Computed values

| compound | symmetry | theory | ΔE_f [eV atom⁻¹] | experiment |
|---|---|---|---|---|
| tantalum manganese phosphide (TaMnP) | No. 62 | DFT-r2SCAN | -0.78 | - |
| Li₄BaPd₂ intermetallic | No. 139 | DFT-r2SCAN | -0.18 | - |
| La₂O₂(O₂) | No. 12 | DFT-r2SCAN | -3.14 | - |
| Ag₃SbO₄ | No. 91 | HSEsol | -0.67 | - |
| lanthanum gallium oxide (La₃GaO₆) | No. 36 | r2SCAN+rVV10 | -3.39 | - |
| Dy2FeCo3 | R-3m | DFT-r2SCAN | -0.14 | - |
| mercury zinc selenide (Hg₂ZnSe₃) | No. 44 | DFT-r2SCAN | -0.44 | - |
| Ag₂MgSiTe₄ | No. 121 | DFT-r2SCAN | -0.33 | - |
| In3SnI5 | P212121 | r2SCAN+rVV10 | -0.51 | - |
| Ca5Bi3O | Cmcm | DFT-HSE06 | -1.33 | - |
| spinel CdCo₂O₄ | - | r2SCAN+U | -1.25 | - |
| titanium aluminum carbide (Ti₂Al₄C₅) | No. 166 | DFT-r2SCAN | -0.42 | - |
| SrMo5O8 | P21/c | DFT-HSE06 | -1.99 | - |
| In₂Ge₂O₇ | No. 14 | DFT-r2SCAN | -1.83 | - |
| sodium tin oxide (Na₄SnO₃) | No. 9 | DFT-r2SCAN | -1.54 | - |
| Sr₂Pd₄In₃ intermetallic | No. 64 | DFT-r2SCAN | -0.69 | - |
| Sc2In2Se | R-3m | DFT-r2SCAN | -0.86 | - |
| indium oxide (In₂O₃) | No. 60 | DFT-r2SCAN | -1.81 | In2O3 (Ia-3): formation enthalpy = -222.47 kcal/mol (298 K) |
| Mg₂SnGeN₄ | No. 31 | DFT-r2SCAN | -0.60 | - |
| hexagonal HfB₂ | - | DFT-r2SCAN | -1.07 | formation enthalpy = -1.1607 eV/atom (AlB2 type, 298 K) |
| GeSeS | No. 14 | r2SCAN+rVV10 | -0.34 | - |
| Li₁₂Mg₆Ga intermetallic | No. 148 | r2SCAN+rVV10 | -0.05 | - |
| cadmium zinc sulfide (Cd₃ZnS₄) | No. 121 | DFT-r2SCAN | -0.84 | - |
| HgCd₂Te₂Se | No. 36 | r2SCAN+rVV10 | -0.43 | - |